First-principles data

[HSE06 hybrid DFT] aluminum nitride, N-site Cl, charge -1, spin 1/2, about Cs symmetry, nucleus: Al with 3 N at 1.89 to 1.99 Å and 1 Cl at 2.31 Å, with the most spin (remark: the isotropic part lacks core polarization): smallest-magnitude principal value of the ²⁷Al hyperfine tensor = 51.0 MHz, intermediate-magnitude principal value of the ²⁷Al hyperfine tensor = 65.8 MHz, largest-magnitude principal value of the ²⁷Al hyperfine tensor = 91.9 MHz
[HSE06 hybrid DFT] sapphire (aluminium oxide), Al-site Ge adjacent to an interstitial H atom, charge -1, spin 1/2, about C3 symmetry, nucleus: Al with 6 O at 1.90 to 1.93 Å, 2.99 Å from the atom with the most spin (remark: the isotropic part lacks core polarization): smallest-magnitude principal value of the ²⁷Al hyperfine tensor = -2.42 MHz, intermediate-magnitude principal value of the ²⁷Al hyperfine tensor = -4.61 MHz, largest-magnitude principal value of the ²⁷Al hyperfine tensor = -4.61 MHz
[HSE06 hybrid DFT] silicon, substitutional Al adjacent to an interstitial Cr atom, charge +1, spin 2, about Cs symmetry, nucleus: Al with 4 Si at 2.36 to 2.55 Å and 1 Cr at 2.48 Å, part of the defect, 2.48 Å from the atom with the most spin (remark: the isotropic part lacks core polarization): smallest-magnitude principal value of the ²⁷Al hyperfine tensor = -7.83 MHz, intermediate-magnitude principal value of the ²⁷Al hyperfine tensor = -8.66 MHz, largest-magnitude principal value of the ²⁷Al hyperfine tensor = -16.9 MHz